r²SCAN predicts that monoclinic Zr3Zn2Ga4 in C2/m, no. 12 has a PDOS(EF) of zirconium 4d orbitals per eV per atom of Zr of 0.58, a PDOS(EF) of zinc 3d orbitals per eV per atom of Zn of 0.011, a PDOS(EF) of gallium 4s orbitals per eV per atom of Ga of 0.009 and a PDOS(EF) of gallium 4p orbitals per eV per atom of Ga of 0.089.
r2SCAN+rVV10 gives orthorhombic CeYSe3 in Cmcm, no. 63 an effective mass of holes in the a direction of 4.6 m_e, a b-axis hole mass mh,b of 17 m_e and a mh* (∥ c) of 32 m_e.
HSE gives triclinic RbMn5S8 in P1, no. 1 a calculated Eg^dir of 1.06 eV.
r²SCAN predicts that tetragonal Ba5Pb3 in I4/mcm, no. 140 has an average partial charge on barium by Bader partitioning of 1.12 e and an average partial charge on lead by Bader partitioning of -1.86 e.
r²SCAN predicts that cubic ScFeCo4 in F-43m, no. 216 has an absorptive part of the interband relative permittivity at 0.5 eV of 59, an absorptive part of the interband relative permittivity at 0.75 eV of 58, an absorptive part of the interband relative permittivity at 1 eV of 61, an absorptive part of the interband relative permittivity at 1.25 eV of 40, an absorptive part of the interband relative permittivity at 1.5 eV of 40 and an absorptive part of the interband relative permittivity at 2 eV of 21.
r²SCAN gives orthorhombic CaLaCu in Cmcm, no. 63 a reflectance (λ = 450 nm) of 44 %, a reflectance (λ = 550 nm) of 60 %, a reflectance (λ = 633 nm) of 62 % and a reflectance (λ = 650 nm) of 63 %.
r²SCAN predicts that hexagonal Mg15Ag in P-6m2, no. 187 has an enthalpy of formation of -0.02 eV atom⁻¹.
r²SCAN gives orthorhombic Mg5ZrAu6 in Immm, no. 71 a PDOS(EF) of zirconium 4d orbitals per eV per atom of Zr of 1.49 and a PDOS(EF) of gold 5d orbitals per eV per atom of Au of 0.070.
r²SCAN gives tetragonal BaSr2CaCu in P4/mmm, no. 123 a distance between the nearest strontium and copper atoms of 3.08 Å, a distance between the nearest barium and copper atoms of 3.11 Å and a distance between the nearest barium and calcium atoms of 4.35 Å.
r²SCAN predicts that Heusler Fe2CrAl has a bare Drude plasma energy of 3.47 eV, a position of the lowest plasmon resonance of 18.16 eV, a percentage of solar radiation absorbed by an opaque slab of 40 %, a daylight transmittance of a 10 nm film of 19 % and an average interband contribution to Im(ε) in the 800–2500 nm range of 40.
r²SCAN predicts that cubic IrGa in P213, no. 198 has a wavelength of the reflectance dip of 420 nm and a R_min at the reflectivity dip of 40 %.
r²SCAN gives orthorhombic ErCmS3 in Cmcm, no. 63 a mean atomic volume of 23.0 Å³/atom.
HSE gives tetragonal Yb4As2O in I4/mmm, no. 139 a calculated E_gap of 0.41 eV.
r²SCAN predicts that monoclinic NiCu4Al5 in C2/m, no. 12 has a reflectance (λ = 450 nm) of 57 %, a reflectance (λ = 550 nm) of 48 %, a reflectance (λ = 633 nm) of 47 % and a reflectance (λ = 650 nm) of 48 %.
r2SCAN+rVV10 predicts that rhombohedral Ge3Te4 in R-3m, no. 166 has a DOS at the Fermi level of 0.61 per eV per atom.
r2SCAN+rVV10 shifted to the HSE06 gap gives monoclinic Na2CaIrCl8 in P2/m, no. 10 a n(589 nm) at 21° from the a axis of 1.11, a refractive index (589 nm, 22° from c) of 1.39 and an index of refraction along b at a wavelength of 589 nm of 2.00.